Calculated properties

Compound  System  Functional  Remark  Molecular desorption activation energy from the local Arrhenius slope at 250 °C [eV]  log10 of the first-order rate constant for molecular desorption in s⁻¹ at 150 °C  log10 of the first-order rate constant for molecular desorption in s⁻¹ at 250 °C  log10 of the first-order rate constant for molecular desorption in s⁻¹ at 350 °C  log10 of the first-order rate constant for molecular desorption in s⁻¹ at 450 °C
amorphous SiO2 with 4.1 OH per nm²  BCl3 adsorbed, 1.45 nm² cell  transition-state theory on rev-vdW-DF2//r2SCAN+rVV10  not checked against measurements; one patch of a glass that a learned potential made; the slab has a lower form  0.66  9.4  11.0  12.0  12.7